Simulation summary

## Al2GeSe [I-42d], (001) in-plane biaxial strain of -0.8%
MS1 results
hole mass (harmonic mean over directions): 0.538 m_e
energy relative to the unstrained cell: 1.066 meV/atom
mean in-plane stress, positive in tension: -0.832 GPa

## zincblende CdS [F-43m], +1.5% shear deformation between [110] and [001]
DFT-r2SCAN results
hole mass (harmonic mean over directions): 0.351 m_e
energy relative to the unstrained cell: 0.461 meV/atom
shear stress: 0.387 GPa
experiment: unstrained CdS (phase not stated): hole mass = 0.8 m_e (weighted average)